We ran GW (G0W0@LDA) on Na3ClI2 in P-3m1, no. 164 (+3% (0001) biaxial strain, out-of-plane dimension fixed) and found that its calculated energy gap is 5.23 eV. We ran DFT-r2SCAN on InAlSb2 in P3m1, no. 156 and found that its CBM effective mass is 0.09 mₑ. We ran DFT (LDA) on CaCdS2O8 in Amm2 (remark: doubtful: it includes the strain energy of another functional's geometry) and found that its formation energy from the elements is -2.12 eV atom⁻¹. When Pb3Ti2SnO9 in Pm is calculated with MACE-MPA-0 (machine-learned potential), the G_VRH is 37.14 GPa and the Hill-averaged Young's modulus is 95.40 GPa. When YScGaN3 in I4mm, no. 107 is calculated with PET-OMAD-S (machine-learned potential), the min. optical phonon freq. at Γ (imag. as negative) is -176.4 cm⁻¹. We ran DFT-PBE on Ta5Cr3Al2C6 in P3m1 (-1.5% biaxial strain in the (0001) plane) and found that its cell volume per atom is 11.8 A^3/atom. We ran DFT-PBEsol on CSi9 in R3m, no. 160 and found that its cell volume per atom is 18.1 A^3/atom. When Nb2CN in P4/mmm, no. 123 is calculated with LAK, the cell volume per atom is 11.5 A^3/atom.